{"formula": "BaPb₂Sb", "sg": "P4/mmm, no. 123", "xc": "r2SCAN+rVV10", "volumetric mass density [g cm⁻³]": 8.73, "E_hull (compound itself excluded from the hull) [meV atom⁻¹]": 93, "cohesive energy [eV atom⁻¹]": 3.34, "DOS at EF [per eV per atom]": 0.58}